Simulation summary

We ran PET-OMat-S (machine-learned potential) on a neutral Si antisite on the Te site (next to 2 Cu and 2 Si) in Cu2SiTe3 (Cm) (30-atom cell, from the pure elements) and found that its E_f is 1.0 eV.